First-principles data

crystal; symmetry; functional; bulk modulus [GPa]
intermetallic TiV₂Ga; Cmcm, #63; PBEsol; 156
Y₂TiN₃ (yttrium titanium nitride); Immm, #71; r2SCAN; 195